AuInSe2 [Fmm2, #42] by r2SCAN → volume 28.9 A^3/atom